DFT results

Crystal & Space group & Functional & States at Fermi level with spin-orbit coupling [per eV per atom] \\
\hline
BaAuBi & P-6m2, No. 187 & r2SCAN+rVV10 & 0.04 \\
Ba6RhSe2I3 & C2/m & r2SCAN+rVV10 & 0.46 \\
TaNi14Si & P4/mmm & r2SCAN & 0.82 \\
Tl6MoBr12 & P-1, No. 2 & r2SCAN+rVV10 & 0.23 \\
AgIrO3 & P-1 & r2SCAN & 0.30 \\
Y6Pt2AsSe3 & C2/m, No. 12 & r2SCAN & 0.30 \\
BaLa5Bi6 & C2/m, No. 12 & r2SCAN+rVV10 & 0.32 \\
BaLa2Pt & R3m, No. 160 & r2SCAN & 0.83 \\
Ba2TaO4 & C2/m, No. 12 & r2SCAN+rVV10 & 0.11 \\
Zr5Au3 & P4/mmm, No. 123 & r2SCAN & 0.63 \\
CrIrO4 & Cmmm, No. 65 & r2SCAN+U & 0.29 \\
Ca5Ir3O12 & P-62m, No. 189 & r2SCAN & 0.14 \\
CsKLiBi & R3m & r2SCAN+rVV10 & 0.011 \\
CsTl2Bi & Pmmn, No. 59 & r2SCAN+rVV10 & 0.07 \\
La3AuO & Cmcm, No. 63 & r2SCAN+rVV10 & 0.62 \\
FePt & Pmma, No. 51 & r2SCAN & 0.53 \\